Computed values

* MgHfZnCd (Cm): PET-OMAD-S (machine-learned potential) shear modulus (Hill average) 41.03 GPa, Young's modulus (Hill average) 105.5 GPa, highest zone-centre vibration of the computed cell 255.9 cm⁻¹, energy relative to the Pmmm order -8.109 meV/atom, Poisson's ratio (Hill average) 0.286, longitudinal speed of sound in a polycrystal 4.028 km/s
* rhombohedral La2FeTe (R-3m), fixed La2GaTe cell: SevenNet-l3i5 (machine-learned potential) (remark: doubtful: it relaxed to a cell whose proportions differ from the given one's by over 8%) shear modulus (Hill average) 8.13 GPa, Young's modulus (Hill average) 21.49 GPa, elastic constant C11 29.66 GPa, elastic constant C12 17.46 GPa, elastic constant C13 11.28 GPa, elastic constant C33 41.87 GPa
* rhombohedral ordered Mg0.8Zn0.2Se (R-3m): SevenNet-l3i5 (machine-learned potential) shear modulus (Hill average) 17.50 GPa, Young's modulus (Hill average) 48.27 GPa, elastic constant C11 103.2 GPa, elastic constant C12 54.42 GPa, elastic constant C13 41.52 GPa, elastic constant C33 116.1 GPa
* tetragonal BaLaAlO4 (I4mm): PET-OMat-S (machine-learned potential) shear modulus (Hill average) 70.18 GPa, Young's modulus (Hill average) 178.6 GPa, elastic constant C11 211.7 GPa, elastic constant C12 91.55 GPa, elastic constant C13 93.62 GPa, elastic constant C33 198.5 GPa
* rhombohedral thallium hexafluoroantimonate (R-3): PET-MAD-S 1.6 (machine-learned potential) shear modulus (Hill average) 10.38 GPa, Young's modulus (Hill average) 26.36 GPa, energy relative to the R-3m structure -6.24 meV/atom, Poisson's ratio (Hill average) 0.270, longitudinal speed of sound in a polycrystal 2.415 km/s, transverse speed of sound in a polycrystal 1.355 km/s
* Fe3In2 (R-3m): MACE-MPA-0 (machine-learned potential) shear modulus (Hill average) 28.53 GPa, Young's modulus (Hill average) 76.88 GPa, elastic constant C11 131.7 GPa, elastic constant C12 74.31 GPa, elastic constant C13 44.48 GPa, elastic constant C33 166.8 GPa
* hexagonal SrAuP (P-6m2): PET-OMat-S (machine-learned potential) shear modulus (Hill average) 32.84 GPa, Young's modulus (Hill average) 84.23 GPa, elastic constant C11 136.3 GPa, elastic constant C12 57.65 GPa, elastic constant C13 35.28 GPa, elastic constant C33 80.67 GPa
* orthorhombic potassium tantalate (Cmmm): DFT-PBEsol shear modulus (Hill average) 63.78 GPa, Young's modulus (Hill average) 166.4 GPa, energy relative to the Pm-3m structure 40.78 meV/atom, Poisson's ratio (Hill average) 0.304, longitudinal speed of sound in a polycrystal 5.833 km/s; vs experiment: KTaO3 (Pm-3m): shear modulus = 124 GPa, Young's modulus = 316 GPa, Poisson's ratio = 0.27
* rhombohedral magnesium telluride (R3m): DFT-PBEsol shear modulus (Hill average) 11.31 GPa, Young's modulus (Hill average) 30.73 GPa, elastic constant C11 52.70 GPa, elastic constant C12 30.21 GPa, elastic constant C13 25.80 GPa
* trigonal GeBi2Sb2Te7 (P-3m1): rVV10 shear modulus (Hill average) 22.35 GPa, Young's modulus (Hill average) 55.59 GPa, elastic constant C11 72.98 GPa, elastic constant C12 18.16 GPa, elastic constant C13 25.03 GPa
* Nb2Pt (P4/nmm): SevenNet-l3i5 (machine-learned potential) shear modulus (Hill average) 36.39 GPa, Young's modulus (Hill average) 102.3 GPa, elastic constant C11 227.8 GPa, elastic constant C12 174.7 GPa, elastic constant C13 153.8 GPa, elastic constant C33 221.5 GPa
* rhombohedral ordered Cd0.2Hg0.4Zn0.4Te (R3m): Stillinger-Weber (force field) shear modulus (Hill average) 17.81 GPa, Young's modulus (Hill average) 47.45 GPa, elastic constant C11 77.74 GPa, elastic constant C12 36.78 GPa, elastic constant C13 31.77 GPa, elastic constant C33 70.33 GPa
* monoclinic In3Bi3Te5Se (Cm): DFT-PBEsol shear modulus (Hill average) 14.80 GPa, Young's modulus (Hill average) 38.51 GPa, Poisson's ratio (Hill average) 0.301, longitudinal speed of sound in a polycrystal 2.678 km/s, transverse speed of sound in a polycrystal 1.430 km/s, elastic Debye temperature 149.4 K
* rhombohedral Fe3PtSi4 (R3): PET-OMat-S (machine-learned potential) shear modulus (Hill average) 88.79 GPa, Young's modulus (Hill average) 230.1 GPa, elastic constant C11 311.0 GPa, elastic constant C12 124.1 GPa, elastic constant C13 112.2 GPa, elastic constant C33 376.3 GPa
* tetragonal KTiF2Cl2 (P4/mmm): MACE-MPA-0 (machine-learned potential) shear modulus (Hill average) 17.08 GPa, Young's modulus (Hill average) 45.56 GPa, elastic constant C11 117.6 GPa, elastic constant C12 10.28 GPa, elastic constant C13 14.36 GPa, elastic constant C33 98.50 GPa
* Ti2CoAl3 (Cmmm): MACE-MPA-0 (machine-learned potential) shear modulus (Hill average) 62.92 GPa, Young's modulus (Hill average) 163.8 GPa, Poisson's ratio (Hill average) 0.301, longitudinal speed of sound in a polycrystal 7.128 km/s, transverse speed of sound in a polycrystal 3.800 km/s, elastic Debye temperature 512.9 K
* tetragonal CaIr2In7 (I4/mmm): PET-OMat-S (machine-learned potential) shear modulus (Hill average) 24.74 GPa, Young's modulus (Hill average) 65.82 GPa, elastic constant C11 103.2 GPa, elastic constant C12 43.07 GPa, elastic constant C13 48.19 GPa, elastic constant C33 95.92 GPa
* MnGe2 (I4/mmm): HISS (remark: doubtful) shear modulus (Hill average) 23.38 GPa, Young's modulus (Hill average) 62.29 GPa, elastic constant C11 84.17 GPa, elastic constant C12 37.13 GPa, elastic constant C13 53.55 GPa, elastic constant C33 116.7 GPa
* rhombohedral Li3NbSeTe3 (R3m): MACE-MPA-0+D3(BJ) (machine-learned potential) shear modulus (Hill average) 6.70 GPa, Young's modulus (Hill average) 17.51 GPa, elastic constant C11 25.73 GPa, elastic constant C12 9.70 GPa, elastic constant C13 11.67 GPa, elastic constant C33 18.69 GPa
* monoclinic ZnGa2SnN4 (Pm): DFT-PBEsol shear modulus (Hill average) 82.34 GPa, Young's modulus (Hill average) 211.7 GPa, Poisson's ratio (Hill average) 0.285, longitudinal speed of sound in a polycrystal 6.563 km/s, transverse speed of sound in a polycrystal 3.597 km/s
* orthorhombic Ti3MoAl2 (Cmmm): EAM (force field) shear modulus (Hill average) 28.29 GPa, Young's modulus (Hill average) 77.60 GPa, Poisson's ratio (Hill average) 0.371, longitudinal speed of sound in a polycrystal 5.461 km/s, transverse speed of sound in a polycrystal 2.469 km/s, elastic Debye temperature 319.2 K
* tetragonal Hf2FeZn (P4/mmm): PET-OMat-S (machine-learned potential) shear modulus (Hill average) 42.61 GPa, Young's modulus (Hill average) 114.3 GPa, elastic constant C11 168.5 GPa, elastic constant C12 81.09 GPa, elastic constant C13 104.2 GPa, elastic constant C33 169.6 GPa
* monoclinic AuRhS2 (P2/c), fixed AuCoS2 cell: PET-OMat-S (machine-learned potential) shear modulus (Hill average) 34.06 GPa, Young's modulus (Hill average) 95.49 GPa, Poisson's ratio (Hill average) 0.402, longitudinal speed of sound in a polycrystal 4.815 km/s, transverse speed of sound in a polycrystal 1.949 km/s, elastic Debye temperature 256.3 K
* orthorhombic PtPd (Pmmn): SevenNet-l3i5 (machine-learned potential) shear modulus (Hill average) 59.84 GPa, Young's modulus (Hill average) 164.2 GPa, Poisson's ratio (Hill average) 0.372, longitudinal speed of sound in a polycrystal 4.273 km/s, transverse speed of sound in a polycrystal 1.926 km/s, elastic Debye temperature 259.2 K
* orthorhombic Sc2Co2Zn (Immm): PET-OMat-S (machine-learned potential) shear modulus (Hill average) 37.60 GPa, Young's modulus (Hill average) 101.4 GPa, Poisson's ratio (Hill average) 0.348, longitudinal speed of sound in a polycrystal 5.295 km/s, transverse speed of sound in a polycrystal 2.556 km/s, elastic Debye temperature 341.1 K
* NaMgSbI6 (P312): SevenNet-l3i5+D3(BJ) (machine-learned potential) shear modulus (Hill average) 7.48 GPa, Young's modulus (Hill average) 19.89 GPa, elastic constant C11 32.54 GPa, elastic constant C12 16.97 GPa, elastic constant C13 12.88 GPa, elastic constant C33 27.11 GPa
* rhombohedral Ta7Pd6 (R-3m): MACE-MPA-0 (machine-learned potential) shear modulus (Hill average) 77.60 GPa, Young's modulus (Hill average) 209.3 GPa, elastic constant C11 375.5 GPa, elastic constant C12 186.2 GPa, elastic constant C13 153.4 GPa, elastic constant C33 345.9 GPa
* monoclinic AuSnP (C2): SevenNet-0 (machine-learned potential) (remark: doubtful: it relaxed to a cell whose proportions differ from the given one's by over 8%) shear modulus (Hill average) 10.34 GPa, Young's modulus (Hill average) 28.85 GPa, Poisson's ratio (Hill average) 0.395, longitudinal speed of sound in a polycrystal 2.809 km/s, transverse speed of sound in a polycrystal 1.173 km/s, elastic Debye temperature 134.2 K
* orthorhombic ordered K2CuP0.5Sb0.5 (Amm2): PET-OMat-S (machine-learned potential) shear modulus (Hill average) 10.02 GPa, Young's modulus (Hill average) 25.88 GPa, Poisson's ratio (Hill average) 0.291, longitudinal speed of sound in a polycrystal 3.364 km/s, transverse speed of sound in a polycrystal 1.827 km/s, elastic Debye temperature 195.0 K
* In3Ga3N2As4 (P3m1): DFT (r2SCAN) shear modulus (Hill average) 40.41 GPa, Young's modulus (Hill average) 103.8 GPa, elastic constant C11 136.8 GPa, elastic constant C12 52.02 GPa, elastic constant C13 46.61 GPa, elastic constant C33 160.6 GPa
* hexagonal Mg2Lu2O5 (P6_3/mmc): MACE-MPA-0 (machine-learned potential) shear modulus (Hill average) 52.15 GPa, Young's modulus (Hill average) 137.1 GPa, elastic constant C11 214.3 GPa, elastic constant C12 126.6 GPa, elastic constant C13 61.87 GPa, elastic constant C33 193.2 GPa
* tetragonal In4GaN4As (I-4m2): MACE-MPA-0 (machine-learned potential) shear modulus (Hill average) 20.07 GPa, Young's modulus (Hill average) 56.30 GPa, elastic constant C11 140.1 GPa, elastic constant C12 52.70 GPa, elastic constant C13 88.57 GPa, elastic constant C33 131.6 GPa